We ran r²SCAN on Ca6Au3N (P21/c) and found that its DOS(EF) is 0.38 per eV per atom. When Y2IrAl (P21/m) is calculated with r²SCAN, the DOS(EF) is 0.71 per eV per atom. When Au2Se (P4/nmm) is calculated with r2SCAN+rVV10, the DOS(EF) is 0.004 per eV per atom. When BiU3O4 (P4/mmm) is calculated with r2SCAN+U, the DOS(EF) is 0.37 per eV per atom. When Sr2ScPt4Sn3 (P-4m2) is calculated with r²SCAN, the DOS(EF) is 0.50 per eV per atom. We ran r²SCAN on Mg6AuIn2 (P-62m) and found that its DOS(EF) is 0.37 per eV per atom. We ran r²SCAN on Ni4CuZn5 (P4/mmm) and found that its DOS(EF) is 0.32 per eV per atom. When Zr3Fe2Pd (P4/mmm) is calculated with r²SCAN, the DOS(EF) is 0.59 per eV per atom. We ran r²SCAN on NiPd3P2 (Ibam) and found that its DOS(EF) is 0.53 per eV per atom. When Ta4Nb3Sn (P4/mmm) is calculated with r²SCAN, the DOS(EF) is 0.97 per eV per atom. When Fe8Ge (I4/mmm) is calculated with r²SCAN, the DOS(EF) is 0.69 per eV per atom. We ran r²SCAN on Ca3Ni3Al (Cmcm) and found that its DOS(EF) is 0.51 per eV per atom.